DFT results

compound, symmetry, method, calculated direct band gap [eV]
Tl2VO8As, "I-4m2, No. 119", hybrid DFT (HSE06), 2.56